Computed values

When a single Al adatom on Al(111) with Pb in a quarter of its top layer is calculated with r2SCAN+rVV10 (remark: the adatom is metastable, as it's lower once it enters or rearranges the surface; the added element's arrangement is assumed), the energy change when the adatom swaps with a surface atom is -0.519 eV.